r²SCAN+rVV10 gives a (100)-cut slab of θ-Al2O3 (C2/m) with 6 cationic layers and vacuum on both sides (Miller indices referred to a 11.8 × 2.9 × 5.6 Å cell, clean surface) (remark: not checked against measurements) a longitudinal surface stress along the 2.90 Å edge of the surface cell (negative if compressive) of 4.02 N/m, a surface stress ⊥ 2.90 Å cell edge (+ tensile, − compressive) of 2.00 N/m and a shear surface stress along the 2.90 Å cell edge (absolute value) of 0.00 N/m.